{"compound": "(0001) SnCu3 surface", "space_group": "P63/mmc, hexagonal", "system": "film thickness 4.3 Å", "method": "GGA-PBE", "remark": "doubtful: it includes the strain energy of another functional's geometry", "specific surface energy [J m-2]": 1.0}
{"compound": "BAl4As3Sb2", "space_group": "Cm, monoclinic", "method": "PW91", "theoretical energy gap [eV]": 0.0}
{"compound": "AgAuCuSn", "space_group": "P3m1", "system": "(11-20) surface, 4.2 Å film", "method": "r²SCAN", "remark": "doubtful: it includes the strain energy of another functional's geometry", "specific surface energy [J m-2]": 0.8}
{"compound": "LiOH", "space_group": "P4/nmm", "system": "sheet, 2 layers", "method": "MACE-MPA-0+D3(BJ) (machine-learned potential)", "cleavage energy E_cl [J m-2]": 0.3}
{"compound": "ZnSnN2", "space_group": "P3m1", "system": "(11-20) surface, 5.1 Å film", "method": "RPBE", "theoretical direct band gap [eV]": 0.355}
{"compound": "BST50", "space_group": "P4/mmm, tetragonal", "system": "V_O (q = 0) center (site 1 of 3), 30-atom cell, chemical potentials of the pure elements", "method": "MACE-MPA-0 (machine-learned potential)", "formation energy [eV]": 4.9}
{"compound": "Ta4N4SeS3", "space_group": "I4mm, tetragonal", "system": "V_N (q = 0) center, 24-atom cell, chemical potentials of the pure elements", "method": "GGA-PBEsol", "formation energy [eV]": 1.3}
{"compound": "Sr4MgZnN4", "space_group": "Cmmm", "system": "(100) surface, 10.8 Å film", "method": "GGA-PBEsol", "CBM depth below vacuum [eV]": 2.9}